rev-vdW-DF2//r2SCAN+rVV10 predicts that the reaction [C11H19O2]* + RuO4 → [C11H19O2]O2RuO2* at a full inhibitor layer of 2,2,6,6-tetramethyl-3,5-heptanedione (enol) (bound by Hthd + OH* → C11H19O2* + H2O; 1.4 per nm²), less one molecule per cell, on amorphous SiO2 with 4.1 OH per 100 Å² of surface (simulation cell cross-section 1.45 nm²) (remark: not checked against measurements; an unconfirmed saddle; one patch of a glass that a learned potential made; the slab has a lower form) has a saddle-point energy relative to the isolated reactants of -0.08 eV and an activation barrier relative to the adsorbed state of 0.31 eV.
LAK on r2SCAN geometries predicts that an O atom (bonded to 2 In and 1 Ga at 1.84 to 2.12 Å) in a-In–Ga–Zn–O with cation ratio In:Ga:Zn = 2:1:1 (quenched sample no. 7, free of defects) (remark: such values missed their lab check; a learned potential made the glass) has a ¹⁷O QCC (C_Q) of 4.95 MHz.
r2SCAN+rVV10 gives the band of the bend of SiH bonded to three Si (2 modes per cell) at the reacting site after the step Ge2H6(g) → Ge2H5* + H* (at neighbouring atoms of two dimers in one row (bare Si and bare Si)) on Si(001)-2×1 surface without adsorbates (supercell cross-section 2.4 nm²) (remark: not checked against measurements; this method's intensities are noisy on Si and Ge, and weak ones by twofold or more; the product may have lower forms) an integrated IR absorption intensity per cell, polarised along the surface normal of 0.0 km/mol.
HSE06-D3(BJ)//r2SCAN+rVV10 predicts that the reaction O-Hf(C5H5)(NMe2)2* + H2O → O-Hf(C5H5)(NMe2)(OH)* + HNMe2 (co-reactant's ligand exchange; following O-H* + HfCp(NMe2)3 → O-Hf(C5H5)(NMe2)2* + HNMe2; the grafted Hf is bonded to one O of the surface) on amorphous Ta2O5 with 4.7×10¹⁴ OH/cm² (periodic surface cell, 1.27 nm²) (remark: not checked against measurements; one patch of a glass that a learned potential made; other bonds change too) has an E_rxn (separated products vs. separated reactants) of 0.17 eV, a reaction energy to the adsorbed product state, referenced to the separated reactants, before desorption of -1.07 eV and an energy needed to release the adsorbed product into the gas phase of 1.24 eV.
ωB97M-V/SMD//B3LYP-D4 gives HF-assisted hydrolysis of the Si-F bond of Si(SiH3)3-F (cluster model of halogen-etched Si) in water (plus 3 explicit H2O, etchant conc. 1 M, proceeding associatively) (remark: this method missed its lab check; no saddle was found, so a constrained structure stands in for it) an electronic energy of TS1 (Si–O bond formation) relative to the isolated reactants of 10.5 kJ/mol.
B2GP-PLYP-D3(BJ)//ωB97X-D3(BJ) predicts that the gas-phase ion-pair formation e⁻ + GeH3(NCO) → GeH3⁺ + NCO⁻ + e⁻ (remark: not checked against measurements) has a 0 K thermochemical threshold energy of 8.61 eV.
a collision-limit estimate on r2SCAN-D4//PBE0-D3(BJ) with Lindemann falloff predicts that the gas-phase reaction Ir(cod)Cp → Ir(cod) + Cp (cod: 1,5-cyclooctadiene) (remark: not checked against measurements) has a log10 of an upper bound on the rate constant in s⁻¹ at 300 °C, in 100 Pa of N2 of -20.3.
r2SCAN+rVV10 gives the reaction N-AlEt2* + NH3 → N-AlEt(NH2)* + C2H6 (co-reactant's ligand exchange; following N-H* + AlEt3 → N-AlEt2* + C2H6; the grafted Al is bonded to one N and two NH2 of the surface) on β-Si3N4(0001) with 6.0 NH2 and 6.0 NH per nm² (1.50 nm² cell) an Al–N distance for the bond formed in the reaction, in the product of 1.86 angstrom.
LAK on r2SCAN geometries gives an O atom (bonded to 2 In, 1 Ga and 1 Zn; 3.42 Å from the defect) at an O vacancy holding one H (charge +1; as H on metal; the missing O was bonded to 1 In and 3 Zn; nearest metals In at 2.0 Å, Zn at 2.1 Å, Zn at 2.2 Å, Zn at 2.7 Å and Zn at 3.2 Å) in a-In–Ga–Zn–O with cation ratio In:Ga:Zn = 3:1:1 (remark: such values missed their lab check; a learned potential made the glass) a ¹⁷O QCC (C_Q) of 2.51 MHz.
r2SCAN gives migration of the ruthenium interstitial in TiB2 (space group P6/mmm, #191) (remark: not checked against measurements; may not be converged with the cell's size) a highest saddle-point energy along the Ru diffusion path relative to bulk Ru of 11.18 eV.
HSE06 predicts that Cu_Ti in rhombohedral TiBaO3 (space group R3m, #160) (remark: less sure for a partly filled d or f shell; the host's gap is unsure; this method missed its lab check) has a trap level Et − Ev (-/2-) of 1.01 eV, a trap depth Ec − Et (-/2-) of 3.28 eV, a trap level Et − Ev (2-/3-) of 3.11 eV and a trap depth Ec − Et (2-/3-) of 1.18 eV.
LAK on r2SCAN geometries predicts that an H atom (of a hydroxyl; nearest O at 0.977 and 3.05 Å; its O has Ga at 1.89 Å (which has 4 O), In at 2.13 Å (5 O)) at interstitial H (charge -1; as a hydroxyl; nearest metals Ga at 2.4 Å, In at 2.6 Å, In at 2.7 Å, Zn at 3.3 Å and In at 3.6 Å) in a-In–Ga–Zn–O with cation ratio In:Ga:Zn = 3:1:2 (remark: such values missed their lab check, which had only other elements; a learned potential made the glass; it may ionize in a larger cell; metals trap two of the electrons, and in HSE06 such forms are almost never as stable as charge +1) has a ²H quadrupolar coupling constant (C_Q) of 0.265 MHz and an asymmetry ηQ of the quadrupole coupling tensor of 0.10.
transition-state theory on RPBE//r2SCAN+rVV10 predicts that the reaction PH3(g) → PH2* + H* (dissociative adsorption) at neighbouring atoms of two dimers in one row (bare Ge and bare Ge) on bare silicon (001) wafer surface, 2×1 reconstructed (periodic surface cell, 2.36 nm²) (remark: r2SCAN+rVV10 missed its lab check on barriers; a higher saddle may lie on the way; the adsorbed state is at another site; the path was followed in a higher electronic state) has a log10 of the rate constant in s⁻¹ from the adsorbed state at 400 °C of 4.9, a log10 of the rate constant in s⁻¹ from the adsorbed state at 600 °C of 6.6, a log10 of the rate constant in s⁻¹ from the adsorbed state at 800 °C of 7.7 and a log10 of the rate constant in s⁻¹ from the adsorbed state at 1000 °C of 8.5.
r2SCAN predicts that Mg on Nb's site at the top of the slip by 1/2[1-11] on (110) in Nb (space group Im-3m, #229) has a Bader charge of Mg at the site nearest the fault plane of 1.48 e, a dNN(Mg), site closest to fault plane of 2.887 angstrom, a Bader charge on Mg in the bulk-like region far from the fault of 1.50 e, a dNN(Mg) far from the fault of 2.931 angstrom and a relaxation volume far from the fault of 1.7 Å^3.
PBE0-D3(BJ)//ωB97X-D3(BJ) gives gaseous AlMe2(tBu) (name: (tert-butyl)dimethylaluminium) a first vertical ionization energy of 8.29 eV and an adiabatic IE of 7.46 eV.
PBEsol on r2SCAN+rVV10 geometries predicts that a free-standing (110) film of 8 cation layers cut from monoclinic (P21/c) Hf0.5Zr0.5O2 (Hf and Zr in alternate planes, with 3 H2O taken up on each face per 38 Å² cell) (remark: the same calculation in r2SCAN+rVV10 missed its lab check) has a surface energy γ (mean of both faces, relative to the crystal and free H2O at 0 K) of -0.36 J/m2 and a binding energy per adsorbed H2O relative to the pristine film (negative for favorable binding) of -1.440 eV.